a-Si90C10 (2.368 g/cc) was studied in r2SCAN+rVV10 (remark: a learned potential made the glass), where its modulus of elasticity equals 133 GPa, its average CN equals 4.00, its average bond length equals 2.281 Å, its formation energy E_f equals 0.264 eV atom⁻¹ and its scalar pressure equals -1.4 GPa.